We ran r²SCAN+D4 on AuBrClINa4 [#10] and found that its relative permittivity ε_r (electronic contribution, averaged over directions) is 3.486 and its static refractive index n(0) averaged over directions is 1.867.
We ran r²SCAN+D3(BJ) on 15R-zinc sulfide [#160] and found that its relative permittivity ε_r (electronic contribution, averaged over directions) is 5.391, its static refractive index n(0) averaged over directions is 2.322 and its optical anisotropy Δn (n_e − n_o) is 0.019. Experimentally, ZnS (cubic, F-43m) has a refractive index of 2.4 (at 632 nm, 298 K). Experimentally, ZnS (phase not stated) has an electronic permittivity of 5.14 (298 K). Experimentally, ZnS (wurtzite, P63mc) has a size of the birefringence of 0.004 (single crystal, at 1400 nm).
When BrClCuLi4N [#44] (+1% biaxial strain in the (010) plane, other dimensions held) is calculated with PBEsol (remark: doubtful), the relative permittivity ε_r (electronic contribution, averaged over directions) is 4.542 and the static refractive index n(0) averaged over directions is 2.131.
When AuO8RbSe2 [#2] is calculated with PBEsol, the relative permittivity ε_r (electronic contribution, averaged over directions) is 3.324 and the static refractive index n(0) averaged over directions is 1.823.